When the reaction Si-H + CH3OH → Si-OCH3 + H2 of one molecule with one Si-H bond in amorphous hydrogenated silicon carbide (a-SiC:H) containing 42 at.% hydrogen (Si₄₀C₄₄H₆₀ model) (at one 1.48 Å bond picked as typical, with the attacked Si bonded to 1 H, 1 C and 2 Si, and the leaving H to 1 Si, in the product) is calculated with r2SCAN+rVV10 (remark: the glass is a bond-switching model), the Bader charge on the attacked Si atom is 1.16 e and the net Bader charge on the reacting molecule's O is -1.39 e.

We ran r2SCAN+rVV10 on the reaction Si-N + H2S → Si-SH + H-N of one molecule with one Si-N bond in Si₂N₂O (amorphous) (at one 1.73 Å bond picked as typical, with the attacked Si bonded to 1 O and 3 N, and the leaving N to 3 Si at angles of 108° and 111° to the bond, with the molecule beside it, before it reacts) (remark: a learned potential made the glass) and found that its Bader charge on the attacked Si atom is 3.15 e, its Bader effective charge of the departing N atom is -2.32 e, its net Bader charge on the reacting molecule's S is 0.00 e and its transferred-H Bader charge is 0.02 e.

When the reaction Si-N + H2 → Si-H + H-N of one molecule with one Si-N bond in amorphous hydrogenated silicon carbonitride (a-SiCN:H) containing 21 at.% hydrogen (Si₄₆N₃₂C₂₆H₂₈ model) (at one 1.74 Å bond picked as typical, with the attacked Si bonded to 2 N and 2 C, and the leaving N to 3 Si at angles of 90° and 129° to the bond, before the molecule comes) is calculated with r2SCAN+rVV10 (remark: the glass is a bond-switching model), the Bader charge on the attacked Si atom is 2.96 e and the Bader effective charge of the departing N atom is -2.32 e.

When the reaction Si-O + HBr → Si-Br + H-O of one molecule with one Si-O bond in amorphous HfSiO4 (at one 1.63 Å bond picked as typical, with the attacked Si bonded to 4 O, and the leaving O to 1 Si and 1 Hf at an angle of 137° to the bond, in the product) is calculated with r2SCAN+rVV10 (remark: a learned potential made the glass; other bonds change too; the molecule splits at another bond first), the Bader charge on the attacked Si atom is 3.15 e, the Bader effective charge of the departing O atom is -1.34 e, the net Bader charge on the reacting molecule's Br is -0.69 e and the transferred-H Bader charge is 0.60 e.